First-principles data

## bare amorphous HfO2, surface Hf atom (bonded to 6 O, and to O of the adsorbate; 2.0 Å below the adsorbate-free surface's top heavy atom) beside reacted acetylacetone (enol) (split into C5H7O2 (on Hf) and H (on O)), coverage 0.84 per nm²
r2SCAN on r2SCAN+rVV10 geometries results
remark: one small patch, and a learned potential made the glass; other products may be lower
Bader charge of Hf (ground state): 2.62 e
Bader charge of Hf (with the core hole, counting its charge): 2.76 e